Simulation summary

ordered Ba0.5Ca0.5Mg (P4/mmm, no. 123) was studied in HSE06 hybrid DFT (remark: without LO-TO splitting), where its highest Γ-point phonon frequency equals 177 cm^-1.
Within MACE-MPA-0 (machine-learned potential), Mg2Hg3S4Te (R3m) is found to have an average volume per atom of 27.9 Å³/atom.